DFT results

MgO₁₆W₄Zn₃ (space group P2, #3), N_O center (site 8 of 8), 1 out of 32; DFT (PBEsol); substitution energy: 4.87 eV
AlInPSb (space group R3m, #160), Mg_In center (next to 4 Sb), 1 out of 8; r2SCAN meta-GGA; substitution energy: -0.54 eV
Ba₂GeP₂ (space group P2₁/c, #14), Al_Ge center, 1 out of 8; r2SCAN meta-GGA; substitution energy: -0.14 eV
D019 Ti3Sn (space group P63/mmc), Cd substituting for Sn, 1 in 6; DFT (PBEsol); substitution energy: 1.36 eV
AsGa₄In₃P₆ (space group Imm2, #44), S_P center (site 3 of 6), 1 out of 12; HSE06 hybrid DFT (remark: doubtful: it includes the strain energy of another functional's geometry); substitution energy: 0.73 eV
Co₂Ge₂NiPd (space group P3m1, #156), Pt_Ni center, 1 out of 6; HSE06 hybrid DFT (remark: doubtful: it includes the strain energy of another functional's geometry); substitution energy: -0.34 eV
Br₅CdCs₃ (space group I4/mcm, #140), Al_Cd center, 1 out of 4; r2SCAN meta-GGA; substitution energy: 1.19 eV
LaCu2GeSi (space group I4mm), Al substituting for Si, 1 in 5; MACE-MPA-0 (machine-learned potential); substitution energy: 0.53 eV
Al₂HfNb₂ (space group P4/mbm, #127), Hg_Al center, 1 out of 12; PET-MAD-S 1.6 (machine-learned potential); substitution energy: 1.50 eV
Cd₃HgMg₂Te₆ (space group P4̄m2, #115), Be_Mg center, 1 out of 8; r2SCAN meta-GGA; substitution energy: 1.53 eV
cubic CeO₂, Pr_Ce center, 1 out of 16; BEEF-vdW; substitution energy: 1.02 eV
Cr₂Ti (space group Fd3̄m, #227), Hf_Ti center, 1 out of 8; SOGGA; substitution energy: 0.10 eV
Sn6SiO8 (space group I-4m2), Se substituting for Sn, 1 in 12; DFT-LDA (remark: doubtful: it includes the strain energy of another functional's geometry); substitution energy: 2.36 eV
AgAu₉In₂ (space group P4/mmm, #123), Ni_Au center (site 2 of 4), 1 out of 18; DFT (PBEsol); substitution energy: 0.16 eV
ZrFeCo4 (space group F-43m), Al substituting for Fe, 1 in 4; r2SCAN meta-GGA; substitution energy: -0.66 eV
Al₄ScW₂ (space group I4/mmm, #139), In_Al center, 1 out of 16; PET-OMat-S (machine-learned potential); substitution energy: 1.10 eV
AgCuGa4 (space group P4/mmm), Zn substituting for Ag, 1 in 4; PET-MAD-S 1.6 (machine-learned potential); substitution energy: -0.20 eV
BPt₂ (space group P6₃/mmc, #194), In_Pt center, 1 out of 16; r2SCAN meta-GGA; substitution energy: -0.41 eV
Cr₃Ge (space group Pm3̄n, #223), Pb_Ge center, 1 out of 8; HSE06 hybrid DFT (remark: doubtful: it includes the strain energy of another functional's geometry); substitution energy: 3.68 eV
Fe₂Ni₇ (space group P3̄1m, #162), Co_Ni center (next to 6 Fe and 6 Ni), 1 out of 21; DFT (PBEsol); substitution energy: 0.08 eV
Te₄Ti₅ (space group I4/m, #87), S_Te center, 1 out of 12; r2SCAN meta-GGA; substitution energy: -1.17 eV
Al₂CuO₄ (space group Fddd, #70), Ni_Cu center, 1 out of 4; r2SCAN meta-GGA (remark: doubtful: the cells may differ in a second way, such as a distortion that only some of them made, so their differences needn't come from the stated change); substitution energy: -0.47 eV
RaSrHfSnO6 (space group F-43m), La substituting for Ra, 1 in 4; DFT (PBEsol) (remark: doubtful: the cell's symmetry or starting geometry may have kept it from a lower structure); substitution energy: 0.81 eV
AuPd₈Sn₂ (space group P1̄, #2), Al_Sn center, 1 out of 6; DFT (PBEsol); substitution energy: -0.66 eV